We ran r2SCAN+rVV10 on cubic CsPbF3(100) on top of tetragonal Ca4Sb2O(001) and found that its work of separation (WoS) is 0.83 J m-2, its minimum atom–atom distance between film and substrate is 2.29 Å and its interface dipole Δ is -2.93 eV.

We ran r2SCAN with HSE06 band edges on the AlGaN2(000-1)–ErSi interface (remark: this method failed its lab check; 4f levels left out) and found that its n-type SBH is 1.99 eV and its p-type SBH is 2.19 eV.

We ran r2SCAN+rVV10 on tetragonal Co2B(101) on top of tetragonal PbTiO3(100) and found that its minimum atom–atom distance between film and substrate is 1.91 Å and its interface dipole Δ is 0.36 eV.

We ran r2SCAN+rVV10 on trigonal Te(10-10) on top of tetragonal ZnGeAs2(100) and found that its work of separation (WoS) is 0.62 J m-2, its minimum atom–atom distance between film and substrate is 2.58 Å and its interface dipole Δ is -0.03 eV.

We ran r2SCAN+rVV10 on Rh(001) on Y2Si2O7(111) (thortveitite structure) (remark: this method failed a lab check: a work of adhesion's change between two substrates) and found that its interfacial cleavage energy is 1.13 J m-2, its work of adhesion (limited to the metal's work of cohesion) is 1.13 J m-2 and its wetting angle θ is 129 degrees.

We ran r2SCAN+rVV10 on hexagonal Hf2S(0001) on top of tetragonal Cu2CdGeSe4(001) and found that its minimum atom–atom distance between film and substrate is 2.60 Å and its interface dipole Δ is 0.02 eV.

We ran DFT-r2SCAN on α-FeSi2 on InGaAs2(001) and found that its specific interfacial energy is 2.07 J m-2.

When KNbO3/PbSnO3 on KTaO3(001) is calculated with a dielectric-dependent hybrid + spin-orbit coupling, the valence-band edge of KNbO3 above that of PbSnO3 is -0.411 eV, the calculated band gap E_g of KNbO3 is 2.902 eV and the calculated band gap E_g of PbSnO3 is 3.183 eV.

We ran r2SCAN+rVV10 with dielectric-dependent hybrid r2SCAN band edges on cubic GaAs(110) on top of cubic Ge(110) and found that its valence-band edge of GaAs above that of Ge is -0.62 eV. In the lab, the interface of Ge with GaAs shows a valence band offset of 0.49 eV (Ge's edge is the higher, 300 K).

When an In0.4375Ga0.5625As0.5P0.5/In0.1875Al0.3125Ga0.5As heterostructure, coherently strained to (001)-oriented InP is calculated with HSE06 + spin-orbit coupling, the conduction-band edge of In0.1875Al0.3125Ga0.5As above that of In0.4375Ga0.5625As0.5P0.5 is 0.195 eV, the valence-band edge of In0.4375Ga0.5625As0.5P0.5 above that of In0.1875Al0.3125Ga0.5As is -0.033 eV, the calculated band gap E_g of In0.4375Ga0.5625As0.5P0.5 is 0.983 eV and the calculated band gap E_g of In0.1875Al0.3125Ga0.5As is 1.145 eV.

We ran DFT-r2SCAN on the 4H-SiC(000-1)–NiB interface and found that its specific interfacial energy is 1.45 J m-2.

When the BeTe(001)–TaMoN interface is calculated with r2SCAN with HSE06 band edges (remark: this method failed its lab check), the n-type SBH is 2.02 eV and the p-type SBH is 0.39 eV.